Within DFT (r2SCAN), Mn substituting for Nb in NbO in Pm-3m (1 in 12) is found to have an a of 4.208 Å, an average of the 4 shortest interatomic distances from the doping site of 2.125 Å and a relative change in mean atomic volume of -0.696 %.
A (100) slab of HfFeP in Pnma (12.4 Å thin film) was studied in SevenNet-l3i5 (machine-learned potential), where its surface energy σ equals 1.86 J/m².
Within hybrid DFT (HSE06), Al₂BAs₃ in Imm2 is found to have a computed band-gap energy of 1.44 eV.
A (112̄0) slab of RbErO₂ in R3̄m (5.2 Å thin film) was studied in DFT (r2SCAN), where its ionisation energy equals 3.01 eV.
The neutral point defect Biᵢ in Ca₂BiAs in P4/mmm (32 atoms/cell) was studied in DFT (r2SCAN), where its DOS within ~0.4 eV of EF equals 0.436 states/eV per atom.
Within r²SCAN+rVV10, YNiCuSi₂ in I4̄m2 is found to have a DOS within ~0.4 eV of EF of 0.392 states/eV per atom.
Within hybrid DFT (HSE06), the point defect Ti(In) in In₂Ga₂P₃As in Amm2 (site fraction 1/8) (remark: doubtful) is found to have a computed largest eigenvalue gap in the neighborhood of the Fermi level of 1.495 eV.
The (100) surface of MgCd4Se5 in I-4 (14.4 Å film) was studied in PET-OMat-S (machine-learned potential), where its surface energy σ equals 0.54 J/m².
The point defect Te(Br) in C₂NH₈Br in P2₁/m (site fraction 1/4) was studied in DFT (LDA), where its total spin moment per cell equals 1 Bohr magnetons and its maximum site-projected spin moment equals 0.702 Bohr magnetons.
The point defect Sn(Pb) (site 2 of 4) in Mg₃Pb₄S₃Se₄ in R3m (8.33% Sn-doped) was studied in hybrid DFT (HSE06), where its a equals 4.048 Å, its lattice constant c equals 71.37 Å, its average of the 6 shortest interatomic distances from the doping site equals 2.993 Å and its relative change in mean atomic volume equals -0.252 %.
Within hybrid DFT (HSE06), K₂HgGeI₆ in R3 is found to have an a of 8.310 Å and a lattice constant c of 24.54 Å.
The neutral point defect Y(Pd) (13-fold site) in CaYPd₈B₂ in P3̄1m (36-atom supercell, referenced to the pure elements) was studied in DFT (LDA) (remark: doubtful: it includes the strain energy of another functional's geometry), where its E_form equals 0.25 eV.
A (110) slab of MgHfNiCu in F4̄3m (4.4 Å thin film) was studied in DFT (r2SCAN), where its average nearest-neighbor distance ⟨dNN⟩ equals 2.503 Å, its slab thickness d between the centres of the outermost atoms equals 2.724 Å and its shortest interatomic distance equals 2.454 Å.
The (101) surface of EuFe2Si2 in I4/mmm (7.3 Å film) was studied in DFT-PBEsol, where its surface energy σ equals 2.12 J/m².
Within optB86b-vdW, a (100) film of IrSn4 (about 13 Å thick, with Ga for the outermost Sn) is found to have a computed band-gap energy of 0.00 eV.
A (110) slab of Ti₄MnRh₃ in P4/mmm (10.5 Å thin film) was studied in hybrid DFT (HSE06), where its DOS within ~0.2 eV of EF equals 0.481 states/eV per atom.